Calculated properties

cleavage of free AlF(OH)₂⁺ into Al(OH)₂ and F with the charge retained on the F fragment | ωB97M-V//ωB97X-D3(BJ) (remark: not checked against measurements) | 0 K dissociation energy: 12.80 eV
Cl⁻ formation from gas-phase TaHCl₄⁻ by neutral loss of TaHCl₃ | ωB97M-V//ωB97X-D3(BJ) (remark: not checked against measurements) | 0 K dissociation energy: 2.59 eV
the gas-phase dissociation GeCl(NMe2)⁺ → GeCl + NMe2⁺ | ωB97M-V//ωB97X-D3(BJ) (remark: not checked against measurements; a ground state's spin is unsure; the ion is taken intact, though it has a lower isomer) | 0 K dissociation energy: 3.77 eV
gas-phase fragmentation of the SnBr₃I⁻ anion to SnBr₃⁻ and atomic iodine | ωB97M-V//ωB97X-D3(BJ) (remark: not checked against measurements) | 0 K dissociation energy: 0.90 eV
WCl₂⁺ formation from gaseous WFCl₂⁺ by neutral loss of F | ωB97M-V//ωB97X-D3(BJ) (remark: not checked against measurements; a ground state's spin is unsure) | 0 K dissociation energy: 5.45 eV
Cl⁻ formation from gas-phase AgCl(CO)⁻ by neutral loss of Ag(CO) | ωB97M-V//ωB97X-D3(BJ) (remark: not checked against measurements) | 0 K dissociation energy: 1.55 eV
gas-phase unimolecular decomposition of the HfO(OH) cation to the HfO cation and neutral OH | ωB97M-V//ωB97X-D3(BJ) (remark: not checked against measurements) | 0 K dissociation energy: 5.36 eV
the gas-phase dissociation Nb(NtBu)Br2⁺ → NbBr2⁺ + NtBu | ωB97M-V//ωB97X-D3(BJ) (remark: not checked against measurements) | 0 K dissociation energy: 5.63 eV